Computed values

When ScGa3 on GaP(001) is calculated with r2SCAN with HSE06 band edges (remark: this method failed its lab check), the electron barrier is 0.75 eV and the hole barrier is 1.49 eV.
When the Ni<sub>3</sub>Sn<sub>4</sub>–GaN(10-10) interface is calculated with r2SCAN, the interface energy is 1.67 J/m².
We ran r2SCAN on ErH2 on Ge(001) and found that its interface energy is 0.73 J/m².
When a film of amorphous La<sub>0.6</sub>Al<sub>0.4</sub>O<sub>1.5</sub> on monolayer MoS<sub>2</sub> is calculated with r2SCAN (remark: a learned potential made the glass; this method failed its lab check), the insulator density is 5.110 g/cm³ and the insulator's optical permittivity is 3.589.
When the YIr<sub>2</sub>–diamond(110) interface is calculated with r2SCAN with HSE06 band edges (remark: this method failed its lab check), the electron barrier is 4.19 eV and the hole barrier is 1.11 eV.
When a graphite contact to monolayer InSe is calculated with r2SCAN+rVV10, the unrelaxed work of separation is 0.272 J/m², the spacing is 3.45 Å, the work function of the contact is 4.231 eV and the change of vacuum level on adding the sheet is 0.230 eV.
We ran r2SCAN+rVV10 with HSE06 band edges on a bilayer with HfS<sub>2</sub> on top of TeO<sub>2</sub> and found that its electron barrier from the lower sheet into the upper is -1.935 eV.
When a film of SnTe(100) on tetragonal GeO<sub>2</sub>(100) is calculated with r2SCAN+rVV10, the work of separation is 0.49 J/m², the shortest distance across is 2.69 Å and the interface dipole is -1.27 eV.
When a film of amorphous Ta<sub>2</sub>O<sub>5</sub> on GaAs is calculated with dielectric-dependent PBE0 (remark: a learned potential made the glass; this method failed its lab check), the calculated insulator gap is 5.679 eV.
When the Cd–Si(110) interface is calculated with r2SCAN, the interface energy is 0.81 J/m².
We ran r2SCAN with HSE06 band edges on the Mo<sub>2</sub>B–c-BN(001) interface (remark: this method failed its lab check) and found that its electron barrier is 3.25 eV and its hole barrier is 2.53 eV.
When a film of Pd<sub>7</sub>Se<sub>2</sub>(100) on NaRhO<sub>2</sub>(0001) is calculated with r2SCAN+rVV10, the shortest distance across is 2.93 Å.
We ran r2SCAN+rVV10 on monolayer ZrSe2 on In(001) and found that its unrelaxed work of separation is 0.495 J/m², its spacing is 3.005 Å, its work function of the contact is 4.079 eV and its change of vacuum level on adding the sheet is 1.014 eV.
When the ScB<sub>12</sub>–AlN(0001) interface is calculated with r2SCAN with HSE06 band edges (remark: this method failed its lab check), the electron barrier is 2.19 eV and the hole barrier is 3.41 eV.
When Pm-3m CuAu3(100) on Ia-3d Y3Al5O12(100) is calculated with r2SCAN+rVV10, the shortest distance across is 1.89 Å and the interface dipole is 1.10 eV.
We ran r2SCAN+rVV10 with HSE06 band edges on CoAl<sub>2</sub>O<sub>4</sub>(110) on a BiFeO<sub>3</sub>(11-20) substrate and found that its valence offset (film less substrate) is 0.49 eV and its conduction offset (film less substrate) is 2.20 eV.